First-principles data

Within PBEsol, the W monomer on Ta(110) with a quarter of the first-layer atoms replaced by Cr (remark: the added element's arrangement is assumed) is found to have a d(ad–Cr), shortest, most stable site of 2.20 Å, an adsorption height at the most stable site, measured from the clean surface's topmost atom of 1.50 Å, a Bader charge in the ground-state adsorption site of -0.52 e and a magnitude of the adatom's Hirshfeld magnetic moment (spin only) at the lowest-energy site of 0.01 μ_B.